| Formula | Case | Method | Remark | Result |
|---|---|---|---|---|
| amorphous GaZnO_x (Ga/Zn = 1/5) | O atom (bonded to 1 Ga and 3 Zn; 3.87 Å from the defect) at interstitial H (charge -1; as a hydroxyl; nearest metals Zn at 2.4 Å, Zn at 2.4 Å, Zn at 2.4 Å, Ga at 2.9 Å and Zn at 2.9 Å) | LAK on r2SCAN geometries | such values missed their lab check; a learned potential made the glass; metals trap two of the electrons, and in HSE06 such forms are almost never as stable as charge +1 | C_Q(¹⁷O) 1.99 MHz |
| amorphous In-Ga-Zn oxide (In:Ga:Zn = 2:2:1) | O atom (bonded to 1 In and 2 Ga; 2.66 Å from the defect) at interstitial H (charge +1; as a hydroxyl; nearest metals Ga at 2.3 Å, Zn at 2.6 Å, Ga at 2.9 Å, In at 3.1 Å and Ga at 3.2 Å) | r²SCAN | such values missed their lab check; a learned potential made the glass; includes a lasting rearrangement of the glass | C_Q(¹⁷O) 4.71 MHz; quadrupolar asymmetry 0.28 |
| amorphous InGaZnO4 (cooled at 270 K/ps) | O atom (neighbours Ga at 1.83 Å (which has 4 O), Ga at 1.85 Å (4 O), Zn at 1.98 Å (5 O); 3.2 Å from the defect) at an O vacancy holding one H (charge +1; as H on metal; the missing O was bonded to 2 In and 2 Zn; nearest metals Zn at 2.0 Å, Zn at 2.0 Å, In at 2.1 Å, Zn at 3.2 Å and Ga at 3.3 Å) | r²SCAN | such values missed their lab check; a learned potential made the glass; includes a lasting rearrangement of the glass | C_Q(¹⁷O) 4.48 MHz; quadrupolar asymmetry 0.67 |
| amorphous InZnO_x (In/Zn = 1/5) | O atom (bonded to 4 Zn; 3.43 Å from the defect) at an O vacancy holding one H (charge -1; as H on metal; the missing O was bonded to 4 Zn; nearest metals Zn at 1.8 Å, Zn at 1.9 Å, Zn at 2.1 Å, Zn at 2.7 Å and Zn at 3.1 Å) | HSE06 on r2SCAN geometries | such values missed their lab check; a learned potential made the glass; it may ionize in a larger cell; metals trap two of the electrons, and in HSE06 such forms are almost never as stable as charge +1 | C_Q(¹⁷O) 1.35 MHz |